A sulfur atom occupying an arsenic lattice site (S_As) (site 2 of 2) in ordered InAs₀.₇₅Sb₀.₂₅ (space group No. 115) (substituted fraction x = 1/12) was studied in HSE06, where its theoretical gap between filled and empty levels equals 0.000 eV. Pb substituting for In in InGa2N3 (space group Pmn21) (1 in 4) was studied in RS-DDH, where its theoretical gap between filled and empty levels equals 0.000 eV. Within rev-vdW-DF2, In₅GaAs₅Sb (space group No. 8) is found to have a theoretical gap between filled and empty levels of 0.045 eV. An arsenic atom occupying a tellurium lattice site (As_Te) in NbTeBr₃ (space group No. 13) (substituted fraction x = 1/8) was studied in LDA, where its theoretical gap between filled and empty levels equals 0.050 eV. Within TM, a neutral niobium-site vacancy (V_Nb) (site 3 of 3) in ordered Ta₀.₂₅Nb₀.₇₅N (space group No. 38) (24-atom simulation cell) is found to have a theoretical gap between filled and empty levels of 0.000 eV. Within HSE06, a sulfur atom occupying an arsenic lattice site (S_As) (site 2 of 2) in CaAs₂ (space group No. 11) (substituted fraction x = 1/16) is found to have a theoretical gap between filled and empty levels of 0.000 eV. Within r2SCAN+rVV10, a neutral Sb vacancy (site 3 of 3) in In2GaAl3Sb6 (space group P1) (36-atom cell) is found to have a theoretical gap between filled and empty levels of 0.000 eV. An iridium atom occupying a tin lattice site (Ir_Sn) in kesterite copper zinc tin selenide (space group No. 82) (dopant: Ir, 20%) was studied in r2SCAN, where its theoretical gap between filled and empty levels equals 0.000 eV. Cu2HgI4 (space group P-42m) was studied in HSE06, where its theoretical gap between filled and empty levels equals 1.414 eV. Bi substituting for Te (site 1 of 3) in Ca6SeTe5 (space group C2/m) (1 in 20) was studied in SOGGA11-X, where its theoretical gap between filled and empty levels equals 2.178 eV, its net spin moment of the cell equals 1 μB and its largest spin moment on one atom equals 0.354 μB. tiemannite (mercury(II) selenide) was studied in HSE06, where its theoretical gap between filled and empty levels equals 0.199 eV. Within LDA, a neutral F interstitial in NbW2ReSe8 (space group Imm2) (24-atom cell) is found to have a theoretical gap between filled and empty levels of 0.000 eV. A neutral gallium-site vacancy (V_Ga) (next to 1 As and 3 Sb) in In₅Ga₂AsSb₆ (space group No. 8) (42-atom simulation cell) was studied in HSE06, where its theoretical gap between filled and empty levels equals 0.000 eV. Au substituting for Hg (site 1 of 4) in CdHg4Zn3Te8 (space group Cm) (1 in 12) was studied in r2SCAN+rVV10, where its theoretical gap between filled and empty levels equals 0.000 eV. Within HSE06, UPt2Si2 (space group Fmmm) is found to have a theoretical gap between filled and empty levels of 0.000 eV and a largest spin moment on one atom of 1.991 μB. In the lab, UPt2Si2 (P4/nmm) shows an ordered moment of 1.67 μB (for U). Within rVV10, In₈MgSe₇ (space group No. 8) (dopant pair: middle) is found to have a theoretical gap between filled and empty levels of 0.000 eV. A cadmium atom occupying an aluminum lattice site (Cd_Al) (site 6 of 8) in ordered AlAs₀.₁₂₅Sb₀.₈₇₅ (space group No. 156) (substituted fraction x = 1/32) was studied in DD-r2SCANH, where its theoretical gap between filled and empty levels equals 0.000 eV. Ge substituting for As (site 4 of 7) in In6GaAs7 (space group R3m) (14.3% Ge) was studied in r2SCAN+D3(BJ), where its theoretical gap between filled and empty levels equals 0.000 eV. Within PBEsol, Cl substituting for O (2-fold site) in MgVO3 (space group Cmcm) (1 in 18) is found to have a theoretical gap between filled and empty levels of 0.380 eV. Within HSE06, an antimony atom occupying a nickel lattice site (Sb_Ni) in H₂NiC₂N₄ (space group No. 58) (substituted fraction x = 1/4) is found to have a theoretical gap between filled and empty levels of 0.574 eV, a net spin moment of the cell of 5 μB and a largest spin moment on one atom of 1.703 μB. Within SG4, ordered HgS₀.₇₅Se₀.₂₅ (space group No. 156) is found to have a theoretical gap between filled and empty levels of 0.000 eV. A neutral phosphorus-site vacancy (V_P) (site 2 of 2) in ordered InP₀.₇₅Sb₀.₂₅ (space group No. 25) (32-atom simulation cell) was studied in PBEsol, where its theoretical gap between filled and empty levels equals 0.000 eV. A hafnium atom occupying a lead lattice site (Hf_Pb) in lead diselenide (PbSe₂) (space group No. 140) (substituted fraction x = 1/8) was studied in optB88-vdW, where its theoretical gap between filled and empty levels equals 0.000 eV. Sn substituting for P in Zn2MnPN4 (space group Fmm2) (1 in 4) was studied in TM, where its theoretical gap between filled and empty levels equals 0.000 eV. An antimony atom occupying a selenium lattice site (Sb_Se) in Cs₂AgNbSe₄ (space group No. 15) (substituted fraction x = 1/16) was studied in PBEsol, where its theoretical gap between filled and empty levels equals 0.345 eV. Within AM05, PtS (space group P42/m) is found to have a theoretical gap between filled and empty levels of 0.200 eV. Within LDA, In₆Ga₁₂As₃Bi₂Sb₁₃ (space group No. 143) (dopants far apart) is found to have a theoretical gap between filled and empty levels of 0.000 eV. A copper atom occupying a mercury lattice site (Cu_Hg) (next to 2 Se and 2 Te) in Cd₃Hg₂Se₄Te (space group No. 1) (substituted fraction x = 1/6) was studied in r2SCAN (remark: doubtful: the moment doesn't fit the electron count, so bands are partly filled on this k-mesh), where its theoretical gap between filled and empty levels equals 0.000 eV. Within HSE06, a nickel atom occupying an antimony lattice site (Ni_Sb) (3-fold site) in Sb₂AsS₂ (space group No. 12) (substituted fraction x = 1/12) (remark: doubtful: a hybrid seldom loses a moment, so this one has probably kept a false state from its start) is found to have a theoretical gap between filled and empty levels of 0.000 eV, a net spin moment of the cell of 0.000 μB and a largest spin moment on one atom of 0.000 μB. Within LDA, SnGe₅ (space group No. 4) is found to have a theoretical gap between filled and empty levels of 0.160 eV and a theoretical widest gap near the Fermi level of 0.349 eV. Ag substituting for Pt in Cs3PtH5 (space group P4/mbm) (1 in 4) was studied in HSE06, where its theoretical gap between filled and empty levels equals 1.359 eV, its net spin moment of the cell equals 1 μB and its largest spin moment on one atom equals 0.200 μB. A tellurium atom occupying an antimony lattice site (Te_Sb) (site 1 of 6) in In₅Al₃As₂Sb₆ (space group No. 6) (substituted fraction x = 1/12) was studied in optB86b-vdW, where its theoretical gap between filled and empty levels equals 0.000 eV.